First-principles data

## one Mg atom on free-standing pristine monolayer 1T-HfS2, where it lands
r2SCAN+rVV10 results
remark: the spin state depends on the k-mesh
atomic moment of magnesium by Hirshfeld analysis: 0.02 Bohr magnetons
net magnetic moment (spin): 2 Bohr magnetons

## single Mg atom on unsupported graphene with a six-carbon pore, one hexagon in size, whose 6 pore-edge atoms are substituted by O, at the transition state for passing through
r2SCAN+rVV10 results
remark: the spin state depends on the k-mesh
atomic moment of magnesium by Hirshfeld analysis: 0.39 Bohr magnetons
net magnetic moment (spin): 0.47 Bohr magnetons

## Mg/1T-ZrS2 monolayer with one upper-face S monovacancy (one Mg atom, no substrate), where it lands from above
r2SCAN+rVV10 results
remark: the spin state depends on the k-mesh
atomic moment of magnesium by Hirshfeld analysis: 0.00 Bohr magnetons
net magnetic moment (spin): 2 Bohr magnetons